First-principles data

orthorhombic Ni5SnO8 (Cmmm) | r2SCAN+U | volume per atom: 10.5 A^3/atom